Computed values

Tl2CoMnCl6 [P-1, #2] by r2SCAN+U shifted to the HSE06 gap => threshold energy for direct absorption of 1 per micrometer 4.05 eV, calculated absorption edge offset above Eg 0.08 eV, threshold energy for direct absorption of 10 per micrometer 4.64 eV, direct absorption coefficient at 589 nm 0.00 per μm, photovoltaic efficiency limit of a 0.5 μm film from direct optical transitions 0.0 %
CsRbAl2As2O7 [Imm2, #44] by r2SCAN shifted to the HSE06 gap => threshold energy for direct absorption of 1 per micrometer 5.19 eV, calculated absorption edge offset above Eg 0.27 eV, threshold energy for direct absorption of 10 per micrometer 5.75 eV, direct absorption coefficient at 589 nm 0.00 per μm, photovoltaic efficiency limit of a 0.5 μm film from direct optical transitions 0.0 %
Li2HgSI2 [Cmc21] by r2SCAN+rVV10 shifted to the HSE06 gap => threshold energy for direct absorption of 1 per micrometer 4.08 eV, calculated absorption edge offset above Eg 0.05 eV, threshold energy for direct absorption of 10 per micrometer 4.34 eV, direct absorption coefficient at 589 nm 0.00 per μm, photovoltaic efficiency limit of a 0.5 μm film from direct optical transitions 0.0 %
K2Mg2Ge2O7 [P-31m] by r2SCAN shifted to the HSE06 gap => threshold energy for direct absorption of 1 per micrometer 5.48 eV, calculated absorption edge offset above Eg 0.03 eV, threshold energy for direct absorption of 10 per micrometer 6.27 eV, direct absorption coefficient at 589 nm 0.00 per μm, photovoltaic efficiency limit of a 0.5 μm film from direct optical transitions 0.0 %